DFT results

When C on O's site next to Si on Hf's site in monoclinic HfO2 (P21/c) (charge +2, on the O site with 3 Hf at 2.04 to 2.14 Å, atom: Hf with 6 O at 2.04 to 2.27 Å and 1 C at 2.41 Å, 2.2 Å from the defect) is calculated with DFT-r2SCAN, the Hf Bader charge q (ground state) is 2.55 e and the change in Hf Bader charge relative to the perfect crystal is -0.10 e.
When a copper antisite on the aluminum site in Cu₃Al (Pmmn) (with lattice parameters ordered a < b) is calculated with PBEsol + dilute-defect thermodynamics (remark: not checked against measurements), the effective E_f of the defect in stoichiometric material at low T is 0.39 eV.
We ran RPBE//rev-vdW-DF2 on an atomic N overlayer on Si-terminated PtSi(011), with axes b < a < c (simulation cell of 1.58 nm² in the surface plane) (remark: not checked against measurements; the surface itself rearranges; at best metastable in rev-vdW-DF2; lies above a mixture of thinner and denser layers in rev-vdW-DF2; may be far too high, as forms that rebuild the surface were set aside) and found that its average formation energy per adsorbate at a coverage of 2.5 nm⁻², relative to gas-phase N₂ is 0.84 eV, its average formation energy per adsorbate at a coverage of 5.1 nm⁻², relative to gas-phase N₂ is 0.96 eV, its average formation energy per adsorbate at a coverage of 6.3 nm⁻², relative to gas-phase N₂ is 0.97 eV and its average formation energy per adsorbate at a coverage of 7.6 nm⁻², relative to gas-phase N₂ is 1.01 eV.
We ran DFT-r2SCAN on I at a vacancy trap on the Al sublattice of scandium trialuminide (Al₃Sc) (Pm3̄m) (4 Sc and 8 Al around I, counting Al vacancy formation relative to pure Al, I supplied by HI with loss of H₂) (remark: not checked against measurements) and found that its dissolution energy neglecting zero-point vibrations is 3.17 eV and its zero-point-corrected energy of solution ΔE_sol is 3.18 eV.
When dissociative attachment of a free electron to an isolated CBr molecule producing C and Br⁻ is calculated with PBE0-D3(BJ)//ωB97X-D3(BJ) (remark: not checked against measurements), the thermodynamic threshold energy at 0 K is 0.30 eV.
When SrCu₂Ga (R3̄m) is calculated with DFT-r2SCAN (remark: not checked against measurements), the ħ²ω_p² (Drude, E ∥ a) is 48.1 eV² and the ħ²ω_p² (Drude, E ∥ c) is 5.60 eV².
When the gas-phase dissociative electron attachment e⁻ + MeN=CH2 → H2CN⁻ + CH3 (parent molecule: N-methylmethanimine) is calculated with CCSD(T)//ωB97X-D3(BJ) (remark: not checked against measurements), the thermodynamic threshold energy at 0 K is 2.55 eV.
We ran DFT-r2SCAN on an O atom (bonded to 2 In and 2 Ga; 3.31 Å from the defect) at interstitial H (charge -1; as H on metal; nearest metals In at 1.8 Å, In at 2.0 Å, Ga at 3.3 Å, Ga at 3.4 Å and Ga at 3.5 Å) in indium gallium oxide (amorphous, 3 In per 1 Ga) (remark: such values missed their lab check; a learned potential made the glass; usually not the lowest form at this charge; includes a lasting rearrangement of the glass) and found that its ¹⁷O quadrupolar coupling constant C_Q is 3.41 MHz and its electric-field-gradient (EFG) asymmetry η is 0.75.
We ran HSE06 on r²SCAN+rVV10 geometries on TiO₂ in the anatase structure with Ti-site substitution of 2 Zr per 8 f.u. (one special quasirandom structure, stress-free, space group P1̄) (remark: not checked against measurements) and found that its calculated electronic band gap is 3.73 eV.
We ran RPBE on Al substituting for Ir at the coincidence interface of IrAl(110) with Ta-terminated WC-type TaN(0001) (interface area per antisite atom 1.14 nm², commensurate at 9:16 surface cells, 5.9° twist, TaN strains -0.4% / -4.2%) (remark: the same calculation in r2SCAN missed its lab check; an idealized interface, with no sites tried inside the TaN; the conductor would break within itself first) and found that its Rice–Wang ΔW_sep per antisite atom, antisite on the IrAl fracture surface (negative = embrittling) is -0.97 eV.
When perovskite LaAlO3 ((110) film at +2% biaxial strain, space group C2/c) is calculated with DFT (LDA) (remark: not checked against measurements), the calculated electronic band gap is 3.65 eV.
When a Zn atom (bonded to 3 O at 1.89 to 1.94 Å) in amorphous In-Zn oxide (In:Zn = 1:3) (defect-free, quenched sample 2) is calculated with HSE06 on r²SCAN geometries (remark: such values missed their lab check; a learned potential made the glass), the zinc-67 quadrupolar coupling C_Q is 46.3 MHz.
When the abstraction reaction SiH₃N(CH₃)₂ + H → SiH₂N(CH₃)₂ + H₂ in the gas phase is calculated with ωB97X-D3(BJ), the S(TS) − S(separated reactants) at 298 K and 1 bar on the doublet spin surface is -88.3 J/(mol K) and the zero-point energy of the doublet transition state relative to the separated reactants is -3.1 kJ/mol.
When the reaction HF(g) → F(surface) + 1/2 H2(g) on F/Al(111) with 4.8 F atoms nm⁻² adsorbed on the originally clean surface (lateral cell area of 0.83 nm²) is calculated with RPBE//r²SCAN+rVV10 (remark: r2SCAN+rVV10 missed its lab check; a rebuilt layer, which a real surface needn't reach), the avg. reaction energy, zero to current coverage is -1.37 eV.
We ran optB88-vdW//PBE0-D3(BJ) on the gas-phase reaction Zn(C2H5)(acac) → Zn(C2H5)(CH3) + CH3C(O)CHCO (acac: acetylacetonate) (remark: the same calculation in ωB97M-V missed its lab check on main-group barriers; a bond opens before this saddle, over an unknown barrier) and found that its single-step activation enthalpy at 298 K is 211.0 kJ/mol.
We ran r²SCAN+rVV10 on V_O near the m-HfO₂(001)/a-SiO₂ interface (2.2 Å into the amorphous SiO2 from interface 1, total charge 0, reaction: Si-Si + H2O → Si-OH + H-Si) (remark: one path at one site in one model; a route with other bond changes is lower; an end point may not be fully relaxed; may include a change elsewhere in the stack; not checked against measurements) and found that its Ea,fwd is 1.51 eV and its activation energy of the reverse reaction is 2.58 eV.